Relaxed structures from a DFT study of Mg on Nb's site at the 1/2⟨111⟩ screw dislocation in Nb (Im-3m)

They can include metastable forms and reference structures, such as a clean host or a free molecule. Learned potentials proposed many of the starting structures, and made any amorphous part.

The defect in the dipole's cell (MgNb404), relaxed in PBEsol with the first 222 atoms held:
405
Lattice="20.0833 -20.8592 1.4861 20.0833 20.8592 -1.4861 0 0 8.5031" pbc="T T T"
Nb 34.175 3.365 -0.151
Nb 6.013 5.881 -0.106
Nb 15.473 -1.025 0.122
Nb 30.237 1.029 0.224
Nb 10.142 3.651 0.221
Nb 30.234 5.734 0.209
Nb 27.484 -3.616 0.392
Nb 11.457 -8.085 0.644
Nb 11.462 -3.385 0.558
Nb 32.935 1.031 0.701
Nb 8.775 1.329 0.714
Nb 36.821 3.387 0.676
Nb 4.669 3.598 0.686
Nb 26.17 -1.316 1.019
Nb 18.139 -1.093 1.017
Nb 32.847 5.721 0.962
Nb 8.76 5.883 1.038
Nb 22.065 -3.538 1.114
Nb 18.024 -5.757 1.225
Nb 31.607 -1.334 1.165
Nb 7.447 -1.036 1.178
Nb 18.022 -15.104 1.255
Nb 22.016 -12.722 1.275
Nb 18.009 -10.43 1.293
Nb 22.019 -8.134 1.258
Nb 26.105 -5.878 1.344
Nb 14.088 -3.372 1.294
Nb 28.92 3.38 1.321
Nb 26.103 -10.428 1.428
Nb 14.072 -8.076 1.438
Nb 14.071 -12.788 1.451
Nb 35.56 1.017 1.526
Nb 3.401 1.272 1.47
Nb 10.148 -5.739 1.67
Nb 30.24 -3.655 1.658
Nb 10.145 -1.034 1.655
Nb 7.389 3.617 1.793
Nb 20.811 -1.182 1.946
Nb 31.551 3.379 1.945
Nb 20.809 -19.681 2.008
Nb 31.542 8.079 2.007
Nb 20.682 -5.812 2.14
Nb 24.762 -3.595 2.12
Nb 16.736 -3.391 2.119
Nb 28.871 -1.329 2.136
Nb 12.847 -1.041 2.131
Nb 20.678 -15.047 2.173
Nb 20.67 -10.429 2.211
Nb 16.691 -12.777 2.273
Nb 24.733 -12.705 2.3
Nb 24.736 -8.151 2.282
Nb 16.692 -8.084 2.259
Nb 12.761 -5.727 2.421
Nb 38.224 1.089 2.424
Nb 6.077 1.315 2.434
Nb 12.764 -10.432 2.472
Nb 28.852 -5.884 2.488
Nb 27.535 1.036 2.581
Nb 11.511 1.324 2.578
Nb 34.175 3.365 2.683
Nb 6.013 5.881 2.729
Nb 8.831 -3.384 2.768
Nb 23.49 -1.273 2.89
Nb 19.394 -3.457 3.008
Nb 15.473 -1.025 2.956
Nb 30.234 5.734 3.043
Nb 19.392 -17.403 3.054
Nb 19.336 -8.107 3.14
Nb 23.378 -5.862 3.127
Nb 30.237 1.029 3.058
Nb 10.142 3.651 3.055
Nb 15.39 -15.137 3.239
Nb 23.371 -14.994 3.162
Nb 19.334 -12.752 3.156
Nb 23.37 -10.428 3.205
Nb 15.388 -5.726 3.211
Nb 27.484 -3.616 3.227
Nb 15.38 -10.431 3.275
Nb 27.473 -12.699 3.39
Nb 27.478 -8.159 3.373
Nb 11.462 -3.385 3.392
Nb 11.457 -8.085 3.478
Nb 32.935 1.031 3.535
Nb 8.775 1.329 3.548
Nb 36.821 3.387 3.51
Nb 4.669 3.598 3.52
Nb 32.847 5.721 3.796
Nb 22.065 -3.538 3.949
Nb 26.17 -1.316 3.853
Nb 18.139 -1.093 3.851
Nb 8.76 5.883 3.872
Nb 22.059 -17.322 4
Nb 31.607 -1.334 3.999
Nb 7.447 -1.036 4.012
Nb 18.022 -15.104 4.089
Nb 22.016 -12.722 4.109
Nb 18.009 -10.43 4.128
Nb 22.019 -8.134 4.092
Nb 18.024 -5.757 4.059
Nb 14.088 -3.372 4.128
Nb 26.105 -5.878 4.179
Nb 28.92 3.38 4.155
Nb 14.071 -12.788 4.286
Nb 26.103 -10.428 4.262
Nb 14.072 -8.076 4.272
Nb 3.401 1.272 4.305
Nb 35.56 1.017 4.36
Nb 10.148 -5.739 4.504
Nb 30.24 -3.655 4.492
Nb 10.145 -1.034 4.489
Nb 7.389 3.617 4.627
Nb 20.809 -19.681 4.843
Nb 20.811 -1.182 4.78
Nb 31.551 3.379 4.78
Nb 31.542 8.079 4.841
Nb 20.678 -15.047 5.007
Nb 20.67 -10.429 5.046
Nb 20.682 -5.812 4.975
Nb 24.762 -3.596 4.954
Nb 16.736 -3.391 4.953
Nb 28.871 -1.329 4.97
Nb 12.847 -1.041 4.966
Nb 16.691 -12.777 5.107
Nb 24.733 -12.705 5.135
Nb 24.736 -8.151 5.116
Nb 16.692 -8.084 5.093
Nb 12.764 -10.432 5.306
Nb 28.852 -5.884 5.322
Nb 12.761 -5.727 5.255
Nb 38.224 1.089 5.258
Nb 6.077 1.315 5.268
Nb 27.535 1.036 5.416
Nb 11.511 1.324 5.412
Nb 34.175 3.365 5.518
Nb 8.831 -3.384 5.602
Nb 6.013 5.881 5.563
Nb 23.49 -1.273 5.725
Nb 19.394 -3.457 5.843
Nb 15.473 -1.025 5.79
Nb 19.392 -17.404 5.888
Nb 30.237 1.029 5.892
Nb 10.142 3.651 5.89
Nb 30.234 5.734 5.878
Nb 23.371 -14.994 5.996
Nb 19.334 -12.752 5.99
Nb 23.37 -10.427 6.039
Nb 19.336 -8.107 5.975
Nb 23.378 -5.862 5.961
Nb 15.388 -5.726 6.045
Nb 15.39 -15.137 6.073
Nb 15.38 -10.431 6.11
Nb 27.484 -3.616 6.061
Nb 27.473 -12.699 6.225
Nb 27.478 -8.159 6.207
Nb 11.462 -3.385 6.226
Nb 11.457 -8.085 6.313
Nb 36.821 3.387 6.344
Nb 32.935 1.031 6.37
Nb 8.775 1.329 6.382
Nb 4.669 3.598 6.355
Nb 32.847 5.721 6.63
Nb 26.17 -1.316 6.688
Nb 18.139 -1.093 6.686
Nb 8.76 5.883 6.706
Nb 22.059 -17.322 6.834
Nb 22.065 -3.538 6.783
Nb 31.607 -1.334 6.833
Nb 7.447 -1.036 6.847
Nb 18.022 -15.104 6.923
Nb 22.016 -12.722 6.943
Nb 22.019 -8.134 6.926
Nb 18.024 -5.757 6.894
Nb 18.009 -10.43 6.962
Nb 26.105 -5.878 7.013
Nb 14.088 -3.372 6.962
Nb 28.92 3.38 6.99
Nb 14.071 -12.788 7.12
Nb 26.103 -10.428 7.097
Nb 14.072 -8.075 7.106
Nb 3.401 1.272 7.139
Nb 35.56 1.017 7.195
Nb 10.148 -5.739 7.339
Nb 30.24 -3.655 7.327
Nb 10.145 -1.034 7.324
Nb 7.389 3.617 7.461
Nb 20.811 -1.182 7.614
Nb 31.551 3.379 7.614
Nb 20.809 -19.681 7.677
Nb 31.542 8.079 7.675
Nb 20.678 -15.047 7.841
Nb 20.682 -5.812 7.809
Nb 24.762 -3.595 7.789
Nb 16.736 -3.391 7.787
Nb 28.871 -1.329 7.804
Nb 12.847 -1.041 7.8
Nb 16.691 -12.777 7.942
Nb 20.67 -10.429 7.88
Nb 16.692 -8.084 7.927
Nb 24.733 -12.705 7.969
Nb 24.736 -8.151 7.951
Nb 12.764 -10.432 8.14
Nb 12.761 -5.727 8.089
Nb 38.224 1.089 8.092
Nb 6.077 1.315 8.103
Nb 28.852 -5.884 8.157
Nb 11.511 1.324 8.247
Nb 27.535 1.036 8.25
Nb 8.831 -3.384 8.437
Nb 23.49 -1.273 8.559
Nb 19.392 -17.403 8.723
Nb 19.394 -3.457 8.677
Nb 23.371 -14.994 8.831
Nb 19.334 -12.752 8.824
Nb 19.336 -8.107 8.809
Nb 23.378 -5.862 8.795
Nb 15.39 -15.137 8.907
Nb 15.38 -10.431 8.944
Nb 23.37 -10.427 8.874
Nb 15.388 -5.726 8.88
Nb 27.478 -8.159 9.042
Nb 27.473 -12.699 9.059
Nb 22.059 -17.322 9.669
Nb 20.985 17.4 -1.179
Nb 11.528 10.426 -0.655
Nb 27.614 10.428 -0.591
Nb 15.652 8.15 -0.397
Nb 23.681 8.084 -0.373
Nb 19.713 10.422 -0.368
Nb 15.656 12.698 -0.414
Nb 23.682 12.768 -0.388
Nb 19.694 5.815 -0.255
Nb 19.699 15.035 -0.287
Nb 23.644 3.389 -0.241
Nb 15.621 3.594 -0.239
Nb 19.571 1.178 -0.069
Nb 19.574 19.677 -0.132
Nb 10.147 8.155 0.206
Nb 36.98 -1.275 0.409
Nb 4.823 -1.021 0.353
Nb 26.31 8.07 0.441
Nb 14.259 10.423 0.438
Nb 26.31 12.785 0.428
Nb 14.274 5.873 0.535
Nb 26.293 3.367 0.585
Nb 22.367 5.729 0.644
Nb 18.37 8.14 0.635
Nb 22.362 10.425 0.593
Nb 18.373 12.709 0.617
Nb 22.368 15.121 0.614
Nb 18.322 17.321 0.713
Nb 31.621 -5.888 0.841
Nb 18.315 3.53 0.764
Nb 7.535 -5.724 0.918
Nb 22.243 1.087 0.862
Nb 14.212 1.312 0.859
Nb 35.715 -3.605 1.195
Nb 3.56 -3.394 1.203
Nb 28.925 8.079 1.235
Nb 12.902 8.151 1.341
Nb 12.907 12.697 1.324
Nb 24.991 10.426 1.445
Nb 12.896 3.611 1.487
Nb 24.997 5.722 1.504
Nb 16.961 10.425 1.488
Nb 21.076 12.793 1.538
Nb 24.995 15.131 1.476
Nb 17.007 5.868 1.592
Nb 21.076 8.054 1.555
Nb 17.013 14.981 1.558
Nb 10.148 -10.432 1.683
Nb 30.235 -8.16 1.674
Nb 20.985 3.449 1.705
Nb 20.987 17.402 1.659
Nb 24.909 1.02 1.756
Nb 16.891 1.267 1.823
Nb 34.366 -5.883 1.986
Nb 6.207 -3.371 2.03
Nb 11.528 5.879 2.225
Nb 11.527 10.425 2.182
Nb 27.62 10.428 2.235
Nb 34.305 -1.321 2.278
Nb 2.159 -1.092 2.29
Nb 27.623 5.721 2.292
Nb 15.643 8.147 2.431
Nb 15.646 12.7 2.412
Nb 23.688 12.774 2.438
Nb 28.855 -10.43 2.533
Nb 23.689 8.077 2.453
Mg 19.697 10.424 2.492
Nb 19.7 15.045 2.541
Nb 23.645 3.385 2.598
Nb 15.618 3.589 2.588
Nb 19.697 5.805 2.574
Nb 8.841 -8.083 2.707
Nb 19.573 19.679 2.704
Nb 19.57 1.175 2.767
Nb 32.992 -3.621 2.921
Nb 10.146 8.155 3.04
Nb 36.98 -1.275 3.243
Nb 4.823 -1.022 3.186
Nb 26.312 8.068 3.274
Nb 14.288 10.424 3.281
Nb 26.312 12.787 3.261
Nb 26.294 3.367 3.42
Nb 14.273 5.873 3.369
Nb 22.427 10.425 3.441
Nb 22.353 5.758 3.483
Nb 18.338 8.073 3.479
Nb 18.336 12.776 3.462
Nb 22.353 15.092 3.455
Nb 18.324 17.323 3.545
Nb 18.318 3.529 3.597
Nb 31.62 -5.887 3.676
Nb 22.242 1.087 3.696
Nb 14.212 1.31 3.696
Nb 7.537 -5.725 3.752
Nb 35.711 -3.6 4.022
Nb 3.563 -3.391 4.042
Nb 28.927 8.08 4.069
Nb 12.901 8.154 4.174
Nb 12.904 12.695 4.157
Nb 12.897 3.61 4.321
Nb 24.995 5.721 4.337
Nb 17.026 10.424 4.332
Nb 25.024 10.427 4.28
Nb 24.993 15.133 4.308
Nb 16.988 5.837 4.435
Nb 21.041 8.108 4.397
Nb 21.04 12.741 4.382
Nb 16.995 15.011 4.4
Nb 10.15 -10.432 4.519
Nb 30.233 -8.16 4.508
Nb 20.986 3.449 4.539
Nb 20.99 17.403 4.493
Nb 24.908 1.022 4.592
Nb 16.892 1.268 4.658
Nb 34.364 -5.886 4.819
Nb 6.208 -3.371 4.864
Nb 11.529 10.426 5.013
Nb 34.304 -1.319 5.115
Nb 2.159 -1.093 5.123
Nb 27.621 5.724 5.128
Nb 11.531 5.879 5.061
Nb 27.614 10.428 5.076
Nb 15.653 12.695 5.24
Nb 23.683 8.084 5.281
Nb 15.652 8.151 5.257
Nb 23.682 12.768 5.268
Nb 28.856 -10.43 5.369
Nb 23.643 3.388 5.429
Nb 15.62 3.593 5.427
Nb 19.697 5.813 5.401
Nb 19.709 10.426 5.361
Nb 19.701 15.037 5.368
Nb 8.842 -8.084 5.541
Nb 19.573 19.677 5.539
Nb 19.57 1.176 5.602
Nb 32.993 -3.62 5.755
Nb 10.147 8.156 5.874
Nb 4.822 -1.024 6.022
Nb 36.981 -1.276 6.078
Nb 26.308 8.067 6.114
Nb 14.274 10.424 6.12
Nb 26.309 12.788 6.1
Nb 14.273 5.877 6.206
Nb 26.294 3.367 6.254
Nb 22.359 5.745 6.324
Nb 18.366 8.135 6.3
Nb 22.364 10.424 6.261
Nb 18.368 12.713 6.283
Nb 22.361 15.107 6.296
Nb 18.318 3.535 6.436
Nb 18.325 17.317 6.385
Nb 31.622 -5.887 6.512
Nb 22.243 1.087 6.53
Nb 14.211 1.309 6.53
Nb 7.535 -5.727 6.587
Nb 35.714 -3.604 6.861
Nb 3.561 -3.393 6.872
Nb 28.926 8.081 6.904
Nb 12.906 8.155 7.006
Nb 12.912 12.695 6.989
Nb 25.009 10.427 7.104
Nb 24.991 15.127 7.14
Nb 12.898 3.61 7.156
Nb 24.993 5.727 7.167
Nb 21.042 8.106 7.232
Nb 17.018 10.424 7.166
Nb 21.044 12.743 7.216
Nb 17.006 14.994 7.221
Nb 30.234 -8.161 7.342
Nb 16.998 5.855 7.255
Nb 10.153 -10.432 7.352
Nb 24.909 1.019 7.426
Nb 20.983 3.451 7.37
Nb 16.891 1.268 7.492
Nb 34.365 -5.888 7.657
Nb 6.207 -3.37 7.699
Nb 34.304 -1.319 7.949
Nb 11.529 5.88 7.893
Nb 2.159 -1.092 7.958
Nb 27.621 5.721 7.961
Nb 28.854 -10.431 8.202
Nb 8.842 -8.084 8.376
Nb 32.993 -3.621 8.591

The defect in the perfect supercell (MgNb215), relaxed in PBEsol with the first 36 atoms held:
216
Lattice="21.3781 0 -0.9448 12.0252 20.8283 0 0 0 8.5031" pbc="T T T"
Nb 8.017 9.257 0
Nb 12.025 11.571 0
Nb 24.05 13.886 0
Nb 20.042 16.2 0
Nb 10.689 9.257 0.945
Nb 6.681 11.571 0.945
Nb 18.706 13.886 0.945
Nb 22.714 16.2 0.945
Nb 9.353 6.943 1.89
Nb 9.353 11.571 1.89
Nb 21.378 13.886 1.89
Nb 21.378 18.514 1.89
Nb 8.017 9.257 2.834
Nb 12.025 11.571 2.834
Nb 24.05 13.886 2.834
Nb 20.042 16.2 2.834
Nb 10.689 9.257 3.779
Nb 6.681 11.571 3.779
Nb 18.706 13.886 3.779
Nb 22.714 16.2 3.779
Nb 9.353 6.943 4.724
Nb 9.353 11.571 4.724
Nb 21.378 13.886 4.724
Nb 21.378 18.514 4.724
Nb 8.017 9.257 5.669
Nb 12.025 11.571 5.669
Nb 24.05 13.886 5.669
Nb 20.042 16.2 5.669
Nb 10.689 9.257 6.614
Nb 6.681 11.571 6.614
Nb 18.706 13.886 6.614
Nb 22.714 16.2 6.614
Nb 9.353 6.943 7.558
Nb 9.353 11.571 7.558
Nb 21.378 13.886 7.558
Nb 21.378 18.514 7.558
Nb 8.016 0.001 -0.001
Nb 16.03 -0.001 -0.001
Nb 3.998 2.316 0.002
Nb 12.025 2.314 0.007
Mg 20.042 2.315 0
Nb 8.017 4.629 0
Nb 16.03 4.63 -0.002
Nb 4.013 6.944 0
Nb 12.023 6.944 0.001
Nb 20.043 6.944 0
Nb 16.034 9.26 -0.006
Nb 24.051 9.261 0.004
Nb 20.043 11.574 -0.001
Nb 8.018 13.883 0.001
Nb 16.033 13.885 -0.002
Nb 12.023 16.196 0
Nb 28.058 16.196 -0.004
Nb 16.036 18.514 0.001
Nb 24.049 18.513 0
Nb 2.675 -0.002 0.946
Nb 10.689 0 0.945
Nb 6.681 2.315 0.937
Nb 14.707 2.313 0.942
Nb 2.675 4.63 0.945
Nb 10.69 4.628 0.945
Nb 6.682 6.944 0.944
Nb 14.695 6.943 0.943
Nb 22.709 6.936 0.94
Nb 18.708 9.262 0.944
Nb 14.698 11.573 0.947
Nb 22.713 11.574 0.944
Nb 10.688 13.883 0.945
Nb 26.723 13.886 0.946
Nb 10.689 18.513 0.944
Nb 18.708 18.514 0.944
Nb 26.718 18.513 0.944
Nb 18.677 4.681 0.963
Nb 14.697 16.197 0.95
Nb 30.699 20.778 0.971
Nb 21.375 0.006 1.882
Nb 1.395 2.312 1.911
Nb 9.356 2.315 1.891
Nb 17.381 2.315 1.879
Nb 5.346 4.632 1.886
Nb 13.36 4.629 1.889
Nb 21.375 4.621 1.88
Nb 17.359 6.963 1.9
Nb 5.346 9.257 1.889
Nb 13.362 9.258 1.888
Nb 21.378 9.261 1.889
Nb 17.37 11.573 1.889
Nb 25.386 11.572 1.888
Nb 13.36 13.884 1.889
Nb 9.356 16.196 1.889
Nb 17.371 16.2 1.891
Nb 25.385 16.198 1.889
Nb 13.356 18.522 1.884
Nb 29.384 18.492 1.9
Nb 17.372 20.824 1.888
Nb 25.385 20.826 1.891
Nb 8.019 0 2.833
Nb 16.039 0.003 2.827
Nb 4.031 2.315 2.842
Nb 12.028 2.313 2.834
Nb 8.018 4.628 2.834
Nb 16.04 4.622 2.827
Nb 24.045 4.626 2.826
Nb 4.011 6.945 2.833
Nb 12.027 6.944 2.837
Nb 20.043 6.937 2.827
Nb 16.035 9.255 2.832
Nb 24.048 9.256 2.832
Nb 20.042 11.572 2.835
Nb 8.016 13.883 2.835
Nb 16.033 13.888 2.836
Nb 12.025 16.197 2.834
Nb 28.06 16.202 2.835
Nb 16.036 18.512 2.833
Nb 24.051 18.513 2.836
Nb 20.043 2.314 2.868
Nb 2.668 0.001 3.773
Nb 10.687 -0.001 3.779
Nb 18.71 0.003 3.789
Nb 6.68 2.315 3.777
Nb 14.689 2.313 3.783
Nb 22.711 2.315 3.788
Nb 10.688 4.629 3.779
Nb 18.708 4.625 3.79
Nb 6.681 6.943 3.78
Nb 14.696 6.94 3.783
Nb 22.719 6.951 3.78
Nb 18.71 9.258 3.78
Nb 14.696 11.574 3.78
Nb 22.715 11.574 3.778
Nb 10.688 13.885 3.779
Nb 26.722 13.882 3.779
Nb 14.698 16.202 3.778
Nb 10.691 18.519 3.772
Nb 18.706 18.515 3.781
Nb 26.72 18.515 3.785
Nb 21.376 0.004 4.711
Nb 9.353 2.314 4.724
Nb 17.374 2.314 4.713
Nb 5.341 4.632 4.725
Nb 13.364 4.631 4.721
Nb 21.373 4.625 4.712
Nb 17.365 6.952 4.719
Nb 5.346 9.259 4.723
Nb 13.36 9.259 4.723
Nb 21.373 9.259 4.72
Nb 17.37 11.572 4.725
Nb 25.387 11.575 4.724
Nb 13.361 13.885 4.723
Nb 9.358 16.198 4.728
Nb 17.371 16.198 4.725
Nb 25.386 16.198 4.725
Nb 13.366 18.506 4.728
Nb 29.39 18.506 4.723
Nb 17.367 20.826 4.726
Nb 25.39 20.825 4.723
Nb 20.04 2.314 5.634
Nb 8.018 0 5.668
Nb 16.04 0.002 5.676
Nb 4.017 2.316 5.664
Nb 12.026 2.314 5.671
Nb 8.018 4.629 5.669
Nb 16.039 4.628 5.674
Nb 24.045 4.626 5.675
Nb 4.011 6.941 5.662
Nb 12.025 6.942 5.667
Nb 20.04 6.938 5.676
Nb 16.033 9.255 5.669
Nb 24.049 9.255 5.668
Nb 20.043 11.572 5.669
Nb 8.016 13.883 5.67
Nb 16.035 13.883 5.668
Nb 12.021 16.199 5.667
Nb 28.061 16.201 5.671
Nb 16.035 18.517 5.665
Nb 24.05 18.514 5.668
Nb 32.066 18.52 5.675
Nb 2.666 0.007 6.62
Nb 10.687 0 6.613
Nb 18.709 0.008 6.622
Nb 6.678 2.316 6.613
Nb 14.675 2.314 6.605
Nb 22.702 2.314 6.622
Nb 10.687 4.629 6.615
Nb 18.709 4.622 6.62
Nb 6.679 6.944 6.612
Nb 14.695 6.945 6.615
Nb 22.724 6.965 6.602
Nb 18.707 9.261 6.614
Nb 14.698 11.569 6.612
Nb 22.715 11.573 6.613
Nb 10.689 13.885 6.613
Nb 26.723 13.885 6.615
Nb 14.696 16.202 6.616
Nb 18.704 18.513 6.611
Nb 26.72 18.512 6.614
Nb 17.311 2.316 7.536
Nb 21.411 4.679 7.531
Nb 13.372 18.494 7.547
Nb 5.346 -0.001 7.558
Nb 9.35 2.314 7.557
Nb 5.346 4.631 7.557
Nb 13.359 4.633 7.56
Nb 17.375 6.935 7.563
Nb 5.346 9.258 7.559
Nb 13.361 9.257 7.557
Nb 21.375 9.261 7.559
Nb 17.371 11.573 7.559
Nb 25.387 11.571 7.557
Nb 13.361 13.884 7.559
Nb 9.353 16.196 7.559
Nb 17.369 16.199 7.56
Nb 25.385 16.2 7.559
Nb 29.4 18.522 7.563
Nb 25.385 20.825 7.561
Nb 12.054 20.777 8.484
